Crystal & Functional & Work of separation [J/m²] & Shortest distance across [Å] & Interface dipole [eV] \\
\hline
Ba2ZnN2(101) on ThO2(111) & r2SCAN+rVV10 & 0.41 & 2.85 & -0.45 \\